We ran PBEsol (partly with r2SCAN force constants) + T-matrix and Boltzmann transport on Bi on a lattice site (Bi$_\text{C}$) in cubic diamond (carbon) (electrically neutral, paramagnetic with 1 unpaired e⁻) (remark: the same calculation in r2SCAN missed its lab check; leaves out scattering by the defect's spin or reorientation; from a small supercell, whose images affect the defect strongly) and found that its threshold defect concentration (lowering the lattice thermal conductivity at 300 K by 10%) is 1e+18 cm⁻³ and its threshold defect concentration (lowering the lattice thermal conductivity at 300 K by 50%) is 1.5e+19 cm⁻³.